First-principles data

Within WC, Sr$_2$BaBN$_3$ (#123) is found to have an atomic volume of 18.7 Å³ per atom.

A Sb dopant on a Mg site in Mg$_6$TiO$_8$ (#225) (1 of 24 replaced) was studied in r2SCAN+rVV10, where its ΔE$_{sub}$ equals 7.93 eV.

Within DFT (r2SCAN), the (100) surface of Rh4NiZn (C2/m) (13.0 Å film) is found to have a nearest-neighbor distance averaged over all atoms of 2.597 Å, a geometric slab thickness excluding atomic radii of 11.21 Å and a minimum distance between any two atoms of 2.539 Å.

The (100) surface of Rb$_2$AgCl$_7$ (#12) (film thickness 10.0 Å) was studied in rev-vdW-DF2 (remark: doubtful: it includes the strain energy of another functional's geometry), where its specific surface energy equals 0.22 J/m2.

A (100) film of KGeF3 (about 14 Å thick (on the ordered crystal's own axes)) was studied in HISS, where its ionization potential (IP) equals 6.20 eV.

ZrAg$_5$ (#123) was studied in DFT (PBEsol), where its heat of formation equals -0.03 eV atom⁻¹.

CsICl$_6$ (#166) was studied in DFT (PBEsol), where its heat of formation equals -0.78 eV atom⁻¹.

Within rev-vdW-DF2, the (010) surface of Zr$_2$ZnSi (#38) (film thickness 7.6 Å) is found to have an E$_{vac}$ − E$_F$ of 4.02 eV.

A neutral Ga-on-In antisite defect in In$_2$Ga$_3$As$_3$Sb$_2$ (#8) (supercell of 30 atoms) was studied in r2SCANh+SOC, where its computed largest gap near E$_F$ equals 0.254 eV and its computed HOMO-LUMO gap equals 0.254 eV.

Zr$_2$WTiTe$_8$ (#12) was studied in rVV10, where its atomic volume equals 28.9 Å³ per atom.

Within DFT (r2SCAN), a neutral Al-on-Ga antisite defect (site 2 of 2) in GaAlP$_2$ (#25) (relative to the pure elements, supercell of 48 atoms) is found to have a defect formation enthalpy ΔH$_f$ of -0.43 eV.

Sn substituting for As in ScAsO3 (R3m) (1 in 7) was studied in r2SCAN-L, where its total spin moment per cell equals 1 μ_B and its largest atomic spin magnetic moment equals 0.391 μ_B.

The (11$\bar{2}$0) surface of InAl$_3$Sb$_4$ (#160) (film thickness 8.8 Å) was studied in N12, where its electron affinity (EA) equals 3.67 eV.

A neutral vacant Au site (next to 2 Si) in Ba$_2$Au$_3$Si (#25) (relative to the pure elements, supercell of 24 atoms) was studied in TM (remark: doubtful: it includes the strain energy of another functional's geometry), where its defect formation enthalpy ΔH$_f$ equals 1.44 eV.

Within hybrid DFT (HSE06), Sn$_2$SbAsSTe$_4$ (#12) is found to have a computed band gap of 0.24 eV.

A neutral vacant As site (site 2 of 5) in In$_4$Al$_2$PAs$_5$ (#156) (supercell of 36 atoms) was studied in mBEEF, where its largest atomic spin magnetic moment equals 0.065 μ_B.

The (11$\bar{2}$0) surface of PtNi$_2$Cu$_3$ (#187) (film thickness 6.4 Å) was studied in hybrid DFT (HSE06) (remark: doubtful), where its E$_{vac}$ − E$_F$ equals 4.57 eV.

Cu$_2$MgZnP$_4$O$_{14}$ (#5) was studied in hybrid DFT (HSE06), where its computed band gap equals 3.68 eV.

Within hybrid DFT (HSE06), the (010) surface of In4GaPAs4 (Cm) (4.2 Å film) is found to have an ionization potential (IP) of 5.59 eV.

A neutral Sr-on-Mn antisite defect in Sr$_2$MnSi$_2$O$_7$ melilite (relative to the pure elements, supercell of 48 atoms) was studied in DFT (r2SCAN), where its defect formation enthalpy ΔH$_f$ equals -1.46 eV.

Within DD-r2SCANH, a neutral vacant F site in Li$_2$CrO$_2$F (#164) (supercell of 24 atoms) (remark: not the ground state) is found to have a computed largest gap near E$_F$ of 3.158 eV, a computed HOMO-LUMO gap of 1.894 eV, a total spin moment per cell of 13 μ_B and a largest atomic spin magnetic moment of 2.904 μ_B.

A neutral Pt-on-Ni antisite defect (site 2 of 3) in Ru$_3$PtNi$_3$Ge$_4$ (#156) (supercell of 33 atoms) was studied in DFT (r2SCAN), where its DOS near E$_F$ (about ±0.4 eV) equals 0.669 states/eV per atom.

The (110) surface of RuNbO$_4$ (#109) (film thickness 4.8 Å) was studied in hybrid DFT (HSE06), where its ionization potential (IP) equals 7.74 eV.

Within DFT (r2SCAN), an Au dopant on a Hg site (site 1 of 2) in MgCd$_3$Hg$_2$S$_6$ (#8) (1 of 6 replaced) is found to have a total spin moment per cell of 1 μ_B and a largest atomic spin magnetic moment of 0.229 μ_B.

Within r2SCAN+SOC, a neutral Pt-on-Ir antisite defect in IrPt$_7$ (#225) (32-atom simulation cell, Ir-rich chemical potentials) (remark: doubtful: it includes the strain energy of another functional's geometry) is found to have a defect formation enthalpy ΔH$_f$ of -0.46 eV.

Within DFT (r2SCAN), a neutral vacant Sr site in Sr$_2$Au$_4$AlSn$_3$ (#115) (supercell of 30 atoms) is found to have a DOS near E$_F$ (about ±0.4 eV) of 0.409 states/eV per atom.

Within DFT (r2SCAN), the (100) surface of SrYSb (#139) (film thickness 9.5 Å) is found to have a DOS near E$_F$ (about ±0.2 eV) of 1.035 states/eV per atom.

Mn$_5$NiS$_8$ (#119) was studied in vdW-DF-cx, where its DOS near E$_F$ (about ±0.4 eV) equals 0.539 states/eV per atom, its spin polarisation in the vicinity of the Fermi level equals -38.07 % and its largest atomic spin magnetic moment equals 3.302 μ_B.

Ir substituting for Ta in Ta2AlC MAX phase (P63/mmc) (1 in 16) was studied in optB86b-vdW, where its DOS near E$_F$ (about ±0.4 eV) equals 0.364 states/eV per atom.

An As dopant on a Pt site in Pt$_2$In$_3$ (#164) (1 of 12 replaced) was studied in optB88-vdW, where its DOS near E$_F$ (about ±0.4 eV) equals 0.291 states/eV per atom.

A slab model of the (010) surface of GdSi (thickness t ≈ 8 Å) was studied in hybrid DFT (HSE06), where its computed band gap equals 0.00 eV.

Within DFT (PBEsol), AuBa8N2 (C2/m) is found to have a heat of formation of -0.39 eV atom⁻¹.